With HSE06, we obtain for interstitial Pd in cristobalite-like GeSe2 (I-42d) a distance from the Pd atom to its nearest neighbour, Se (charge +1) of 2.51 Å and a distance from the Pd atom to its nearest neighbour, Se (charge 0) of 2.38 Å.
With r²SCAN, we obtain for a Pd_{Zn} center in ordered Mg0.125Zn0.875Se (F-43m, no. 216) (chemically ordered alloy, 4b site, 4 Se neighbors, mean bond length 2.47 Å) (remark: this charge state isn't settled) a distance from the Pd atom to its nearest neighbour, Se (charge +1) of 2.51 Å and a displacement of the Pd atom from the lattice site (charge +1) of 0.03 Å.